DFT results

r2SCAN gives hexagonal aluminum (P-62m) a N(EF) of 0.41 per eV per atom.

r2SCAN gives orthorhombic Pt5AgZn6 (Cmmm) a N(EF) of 0.21 per eV per atom.

r2SCAN gives monoclinic Na2MnV2Se6 (C2/m) a N(EF) of 0.13 per eV per atom.

r2SCAN gives orthorhombic Ca4Ga3Si (Pmm2) a N(EF) of 0.54 per eV per atom.

r2SCAN predicts that hexagonal CeAuPb (P63/mmc) has a N(EF) of 0.33 per eV per atom.

r2SCAN gives rhombohedral germanium triphosphide (R-3m) a N(EF) of 0.20 per eV per atom.

r2SCAN predicts that tetragonal Mn3CoNi12 (P4/mmm) has a N(EF) of 0.63 per eV per atom.

r2SCAN gives orthorhombic Sc3MnPd2 (Pmmm) a N(EF) of 0.68 per eV per atom.

r2SCAN gives tetragonal TiNi4Al3 (P4/mmm) a N(EF) of 0.53 per eV per atom.

r2SCAN predicts that tetragonal LuNi4As2 (P42/mnm) has a N(EF) of 0.64 per eV per atom.

r2SCAN predicts that tetragonal Sc2RuZnC (P4/mmm) has a N(EF) of 0.24 per eV per atom.

r2SCAN predicts that La2Rh4PtGe3 (P-4m2) has a N(EF) of 0.56 per eV per atom.

r2SCAN gives cubic CaYMgGa (F-43m) a N(EF) of 0.40 per eV per atom.

r2SCAN predicts that orthorhombic SrMnN3 (Cmcm) has a N(EF) of 0.26 per eV per atom.

r2SCAN predicts that NbGe (P213) has a N(EF) of 0.38 per eV per atom.

r2SCAN gives rhombohedral Y3Pd8Cu (R3m) a N(EF) of 0.49 per eV per atom.

r2SCAN gives tetragonal ZrIr4Ga3 (P4/mmm) a N(EF) of 0.29 per eV per atom.

r2SCAN predicts that orthorhombic Sr4Zn3Al (Pmm2) has a N(EF) of 0.75 per eV per atom.

r2SCAN gives orthorhombic La5Co2Al3 (Cmcm) a N(EF) of 0.89 per eV per atom.

r2SCAN predicts that monoclinic AgMg5Se6 (C2/m) has a N(EF) of 0.44 per eV per atom.

r2SCAN predicts that tetragonal Ca2PtGa10 (I4/mmm) has a N(EF) of 0.26 per eV per atom.

r2SCAN predicts that monoclinic Sc2Mg3Al3 (Pm) has a N(EF) of 0.51 per eV per atom.

r2SCAN gives SrMgNi (Immm) a N(EF) of 0.40 per eV per atom.

r2SCAN predicts that orthorhombic Ca5Rh (Pnma) has a N(EF) of 0.65 per eV per atom.